When an N atom (in C16H41HfN4; bonded to H, 2 C and Hf; donating an H bond to O) of reacted Hf(NEt2)4 (turned into C16H41HfN4 (with H from the slab, on O)) on α-cristobalite SiO2(101) with 4.9 Q³ silanols/nm² (surface concentration Γ = 0.61 nm⁻²) is calculated with HSE06 ΔSCF on r²SCAN+rVV10 geometries (remark: its lab check passed, but had no case like this; other products may be lower), the N 1s binding energy (referenced to the vacuum level of the adsorbate-free surface, calibrated to one measured line) is 404.85 eV.
We ran HSE06 ΔSCF on r²SCAN+rVV10 geometries on an N atom (in C6H18N3Ti; bonded to 2 C and Ti; one of 3 alike) of the adsorbed product of the step N-H* + Ti(NMe2)4 → N-Ti(NMe2)3* + HNMe2 on β-Si3N4(0001) with 6.0 NH2 and 6.0 NH per nm² (coverage 0.67 per nm²) (remark: its lab check passed, but had no case like this; the product may have lower forms) and found that its N 1s binding energy (referenced to the vacuum level of the adsorbate-free surface, calibrated to one measured line) is 402.11 eV and its EB(N 1s) − EB(substrate N 1s) is 1.67 eV.